Computed values

a lone Al adatom at a square-microfaceted A step on Pd(111) was studied in transition-state theory on r2SCAN+rVV10 with PBEsol's prefactor (remark: this method missed its lab check on barriers; the adatom is metastable, as it's lower once it enters or rearranges the surface; the slab's magnetism may be an artefact), where its rate per path of descending the step by a hop (25 °C) equals 260 s⁻¹, its rate per path of descending the step by a hop (100 °C) equals 30000 s⁻¹, its rate per path of descending the step by a hop (250 °C) equals 6.8e+06 s⁻¹ and its rate per path of descending the step by a hop (400 °C) equals 1.4e+08 s⁻¹.